DFT results

- orthorhombic SrIn3 (space group #63): DFT (r2SCAN) field gradient Vzz (Sr) 1.28 ×10²¹ V/m², field gradient's asymmetry (Sr) 0.43, quadrupole coupling size (Sr) 9.46 MHz, highest NQR line (Sr) 1.55 MHz